DFT results

- FeGa2N3 (space group Pmn2_1): DFT-r2SCAN D_calc 5.80 g/cm^3, ΔE vs. competing phases 25 meV/atom, crystal binding energy relative to isolated atoms 4.58 eV per atom
- HfW2O8 (space group C2/c): r²SCAN+rVV10 D_calc 8.10 g/cm^3, ΔE vs. competing phases 32 meV/atom, crystal binding energy relative to isolated atoms 6.92 eV per atom
- ScMgRuH6 (space group F-43m): DFT-r2SCAN D_calc 3.98 g/cm^3, crystal binding energy relative to isolated atoms 3.33 eV per atom, density of states at the Fermi energy 0.317 per eV per atom
- Ti3V2O11 (space group C2/c): r²SCAN+U D_calc 4.23 g/cm^3, ΔE vs. competing phases 53 meV/atom
- YZrO3 (space group C2): DFT-r2SCAN D_calc 5.48 g/cm^3, ΔE vs. competing phases 87 meV/atom, crystal binding energy relative to isolated atoms 7.24 eV per atom
- Rb10Pt9S14 (space group P6_3/mmc): DFT-r2SCAN D_calc 5.63 g/cm^3, crystal binding energy relative to isolated atoms 3.94 eV per atom
- Mn2Si (space group P4/nmm): DFT-r2SCAN D_calc 5.57 g/cm^3, ΔE vs. competing phases 79 meV/atom, crystal binding energy relative to isolated atoms 3.98 eV per atom, density of states at the Fermi energy 0.38 per eV per atom [experiment: Mn2Si (phase not stated): density = 6.2 g/cm³ (288 K)]
- W2Mn3Si (space group P6_3/mmc): DFT-r2SCAN D_calc 12.23 g/cm^3, ΔE vs. competing phases 48 meV/atom, crystal binding energy relative to isolated atoms 5.19 eV per atom, density of states at the Fermi energy 0.45 per eV per atom
- Mg13Se7S6 (space group R-3): DFT-r2SCAN D_calc 3.54 g/cm^3, ΔE vs. competing phases 18 meV/atom, crystal binding energy relative to isolated atoms 3.77 eV per atom
- chalcopyrite MgSiN2 (space group I-42d): r²SCAN+rVV10 D_calc 3.17 g/cm^3, ΔE vs. competing phases 33 meV/atom, crystal binding energy relative to isolated atoms 5.45 eV per atom [experiment: MgSiN2 (Pna21): density = 3.12 g/cm³ (X-ray density, X-ray powder diffraction)]
- Ca3Bi2Te6 (space group P2/m): r²SCAN+rVV10 D_calc 5.70 g/cm^3, ΔE vs. competing phases 13 meV/atom
- Li10Bi4Te3 (space group P4/mmm): r²SCAN+rVV10 D_calc 5.35 g/cm^3, ΔE vs. competing phases 41 meV/atom, crystal binding energy relative to isolated atoms 2.77 eV per atom, density of states at the Fermi energy 0.17 per eV per atom